Simulation summary

r2SCAN+rVV10 gives a surface N atom (bonded to 3 Ti, and to Zr of the adsorbate; level with the adsorbate-free surface's top heavy atom) beside the adsorbed product of the step N-H* + Zr(NMe2)4 → N-Zr(NMe2)3* + HNMe2 on (111) surface of TiN with a full NH overlayer where the next nitrogen layer would lie (adsorbed at a surface density of 1.08 × 10¹⁴ per cm²) (remark: an idealized termination; the product may have lower forms) a shortest bond length N-Ti of 1.95 Å, a longest bond length N-Ti of 2.01 Å and a bond length N-Zr (to the adsorbate) of 2.21 Å.